Q: What does constrained RPA (on PBEsol's bands without spin) give for tetragonal Rb<sub>2</sub>NiF<sub>5</sub> [No. 123]?
A: The U_cRPA (frontier d bands) is 6.7 eV, the J<sub>H</sub> (cRPA, frontier d bands) is 0.49 eV, the cRPA U/W ratio of the frontier d bands is 2.95 and the ratio of the intersite electron-transfer energy cost to the hopping-induced orbital broadening is 4.31.

Q: What does r2SCAN give for tetragonal ordered ZrSn<sub>0.5</sub>Ge<sub>0.5</sub>Te [No. 139]?
A: The bulk modulus K is 91 GPa.

Task: estimate the r2SCAN+U result for orthorhombic MnFeF<sub>8</sub> [No. 44].
Answer: energy relative to competing phases 37 meV/atom

Q: What does r2SCAN give for trigonal MnCo<sub>4</sub>Ni [No. 164]?
A: The crystallographic density D<sub>x</sub> is 8.54 g/cm3, the E<sub>coh</sub> is 4.51 eV atom⁻¹ and the density of states at the Fermi level is 0.924 per eV per atom.